DFT results

Task: estimate the LAK on r2SCAN geometries result for a Ga atom (bonded to 5 O; 2.41 Å from the defect) at interstitial H (charge -1; as a hydroxyl; nearest metals Zn at 2.4 Å, Ga at 2.4 Å, Ga at 2.8 Å, Ga at 3.4 Å and Ga at 3.6 Å) in melt-quenched amorphous InGaZnO4 (quench rate 270 K/ps) (remark: such values missed their lab check; a learned potential made the glass; metals trap two of the electrons, and in HSE06 such forms are almost never as stable as charge +1; includes a lasting rearrangement of the glass).
Answer: quadrupole coupling C_Q of ⁷¹Ga 19.7 MHz